a-InGaZnO4 cooled at a rate of 3 × 10¹² K/s, O atom (of a hydroxyl; neighbours Ga at 2.04 Å (which has 5 O), Zn at 2.16 Å (5 O), In at 2.18 Å (6 O); H at 1.001 Å; 1.0 Å from the defect) at interstitial H (charge +1; as a hydroxyl; nearest metals Zn at 2.3 Å, Ga at 2.4 Å, Zn at 2.4 Å, In at 2.6 Å and Zn at 2.7 Å) by r2SCAN with half a core hole (remark: such values missed their lab check; a learned potential made the glass) => O K-edge absorption onset shift relative to the same atom without the defect 1.74 eV, centre-of-gravity shift of the O K-edge absorption spectrum with respect to the same atom in the defect-free cell 1.48 eV
non-crystalline In-Ga oxide of metal composition In:Ga = 1:2, O atom (neighbours Ga at 1.82 Å (which has 4 O), Ga at 1.96 Å (3 O), In at 2.10 Å (5 O); 2.35 Å from the defect) at an O vacancy (charge 0; the missing O was bonded to 1 In and 2 Ga; nearest metals Ga at 1.5 Å, In at 1.9 Å, Ga at 2.4 Å, In at 3.2 Å and Ga at 3.6 Å) by r2SCAN with half a core hole (remark: such values missed their lab check; a learned potential made the glass) => O K-edge absorption onset shift relative to the same atom without the defect -0.57 eV, centre-of-gravity shift of the O K-edge absorption spectrum with respect to the same atom in the defect-free cell -0.22 eV